Q: What does LAK on r²SCAN geometries give for an O atom (bonded to 1 In, 1 Ga and 1 Zn; 3.36 Å from the defect) at an O vacancy (charge 0; the missing O was bonded to 2 In and 1 Ga; nearest metals Ga at 1.5 Å, In at 1.8 Å, In at 2.4 Å, Zn at 3.2 Å and Zn at 3.2 Å) in amorphous InGaZnO₄ quenched at 3 K/ps (remark: such values missed their lab check; a learned potential made the glass)?
A: The ¹⁷O quadrupole coupling constant (C_Q) is 4.79 MHz.